{"compound": "clean Ru(0001)", "system": "surface Ru atom (bonded to 9 Ru, and to C of the adsorbate; 0.1 Å above the adsorbate-free surface's top heavy atom; one of 2 alike) beside the adsorbed product of the step W(CO)5* → W(CO)4* + CO* (earlier: W(CO)6 dissociates at its bond to CO), surface coverage 0.99 nm⁻²", "method": "RPBE ΔSCF on r2SCAN+rVV10 geometries", "remark": "its lab check passed, but had no case like this; the product may have lower forms", "EB(Ru 3d5/2) (EF = 0, calibrated to one experimental line) [eV]": 279.87, "ΔBE(Ru 3d5/2) vs. the substrate peak [eV]": -0.13}